{"compound": "monoclinic Ag3NbS2TeSe", "space_group": "Cm, No. 8", "system": "ε_biax = +2% in the (001) plane", "method": "PBEsol", "cell volume per atom [Å3/atom]": 28.4}